At the DFT (PBEsol) level, ordered In1.5Ga1.5N2Sb (space group Cm) (biaxially strained by -3% in the (100) plane) shows an average in-plane stress (tensile positive) of -4.662 GPa. According to vdW-DF, LiPdIn2 intermetallic (space group Fm-3m) has a bulk modulus B of 52 GPa. At the DFT (PBE) level, vanadium platinum silicide (VPtSi) (space group F-43m) shows a volume of 16.4 A^3/atom. According to BLYP, Ta3Mo5 intermetallic (space group Pmmm) (biaxially strained by -1.5% in the (010) plane) has an average DOS within approximately ±0.2 eV of the Fermi level of 0.528 states/eV per atom. At the r2SCAN meta-GGA level, Co4Al3Si (space group R3) (+1.6% biaxial strain in the (0001) plane) shows an average DOS within approximately ±0.2 eV of the Fermi level of 0.682 states/eV per atom, a spin polarization P close to the Fermi level of -47.28 % and a maximum spin magnetic moment on a single atom of 0.848 μ_B. At the LAK level, vanadium dioxide (VO2) (space group P42/mnm) (cell parameters taken from SnO2) shows a magnetization M of 0.33 μB/atom. At the DFT (PBEsol) level, cesium aluminum oxide (Cs3AlO3) (space group P21/c) (under +3% shear between [100] and [010]) shows a mean distance to the closest neighbouring atom of 2.242 Å, a d_min(Al–first shell) of 1.758 Å and a d_max from Al to its first coordination shell of 1.844 Å. According to DFT (PBE), GaBPSb (space group Pmm2) has a theoretical density of 4.983 g/cc, a mean distance to the closest neighbouring atom of 2.169 Å, a unit-cell parameter a of 3.308 Å, a b-axis lattice constant of 3.929 Å, a cell length c of 5.981 Å and an average distance from the B site to its 4 nearest neighbors of 2.158 Å. As measured, Fe (Im-3m) has a bulk modulus of 165 GPa. According to DFT (PBEsol), iron (Fe) (space group Fm-3m) (remark: doubtful) has a bulk modulus B of 317 GPa. At the PET-OMat-S (machine-learned potential) level, Li2FeO3 (space group Cmc21) (remark: without LO-TO splitting) shows a highest Γ-point phonon frequency of 654 cm⁻¹. At the DFT (PBEsol) level, PtCu2Al3 intermetallic (space group P4/mmm) (cell parameters taken from NiCu2Al3) shows an average DOS within approximately ±0.2 eV of the Fermi level of 0.249 states/eV per atom, a directionally averaged bare plasma frequency of 6.023 eV, an in-plane Drude plasma frequency of 6.334 eV, an unscreened plasma frequency along c of 5.348 eV, a (ρλ)_avg over directions of 12.58 10⁻¹⁶ Ω m² and a product of resistivity and electron mean free path in the ab plane of 11.36 10⁻¹⁶ Ω m². According to DFT-LDA, MoReSSe3 (space group P3m1) has a volume of 18.8 A^3/atom. At the DFT-LDA level, Tl3Mg (space group P63/mmc) (+1.5% uniaxial strain along [11-20]) shows a volume of 25.2 A^3/atom. According to DFT (PBE), GeO2 (space group P42/mnm) (on the lattice of TiO2) has a mean distance to the closest neighbouring atom of 1.932 Å and an average distance from the Ge site to its 6 nearest neighbors of 1.970 Å. At the DFT (PBEsol) level, ordered Cd0.25Zn0.75S0.75Se0.25 (space group R3m) (-0.5% uniaxial deformation along [0001]) shows a computed E_gap of 1.41 eV. When PbS (Fm-3m) at ambient pressure is measured, the electron mass is 0.1 m_e. At the AM05 level, rock-salt lead sulfide (at 3 GPa) (remark: doubtful: the gap is so narrow that the bands may be inverted) shows an effective mass of electrons of 0.12 m0. At the MACE-MPA-0 (machine-learned potential) level, Ni7AuIn4 intermetallic (space group P-6m2) shows a volume of 15.0 A^3/atom. At the LDA (VWN) level, a sheet of TaMoSe4 (-2% uniaxial strain in its plane, at right angles to a shortest lattice vector) shows an average DOS within approximately ±0.2 eV of the Fermi level of 0.584 states/eV per atom. According to DFT (PBEsol), Pt6GeIn (space group P4/mmm) (at 1.5 GPa) has an average DOS within approximately ±0.2 eV of the Fermi level of 0.505 states/eV per atom. At the DFT (PBE) level, In2GaN2Sb (space group P3m1) (remark: doubtful) shows an average DOS within approximately ±0.2 eV of the Fermi level of 0.241 states/eV per atom. According to DFT (PBE), ordered PbS0.25Se0.375Te0.375 (space group Pm) has an effective mass of electrons of 0.51 m0. At the DFT-LDA level, ordered Mg0.25Cd0.25Zn0.5Te (space group Cm) (biaxially strained by +1.5% in the (001) plane) shows a volume of 30.6 A^3/atom. At the BLYP level, CsCl-type TiCo shows a volume of 13.7 A^3/atom. According to PW91, Ni4AuCuSn2 intermetallic (space group R-3m) has a volume of 14.3 A^3/atom. According to SevenNet-0 (machine-learned potential), CuGaO2 (space group P3m1) has a polycrystalline shear modulus in the Voigt-Reuss-Hill approximation of 18.15 GPa, a Young's modulus (Voigt–Reuss–Hill average) of 51.64 GPa, a C11 of 146.3 GPa, a C12 of 106.8 GPa, a C13 of 87.04 GPa and a C33 of 150.3 GPa. At the PBE+D3(BJ) level, Ga6TeS2Se3 (space group P321) (-3.6% biaxial strain in the (0001) plane) shows an average in-plane stress (tensile positive) of -4.651 GPa. According to PBE0@PBE, ordered Hf0.5Zr0.5O2 (space group P-4m2) (biaxially strained by +0.8% in the (110) plane) has a computed E_gap of 7.01 eV. At the PBE+D3(BJ) level, In4TeSe2S (space group P3m1) shows an E_form of -0.43 eV per atom. According to DFT (PBE), In3As2Sb (space group P3m1) has a volume of 32.3 A^3/atom. According to r²SCAN+rVV10, Sn2CTe2 (space group I4/mmm) (remark: doubtful: it includes the strain energy of another functional's geometry) has an E_form of 0.64 eV per atom. According to DFT (PBEsol), ordered HgSe0.75S0.25 (space group P-43m) (biaxially strained by -2.4% in the (001) plane) has a volume of 27.7 A^3/atom. At the DFT (PBE) level, Ir5Sn7 intermetallic (space group I4mm) (+3% uniaxial deformation along [001]) shows a strain energy of 9.371 meV atom⁻¹ and a σ_uniaxial (tensile > 0) of 5.038 GPa.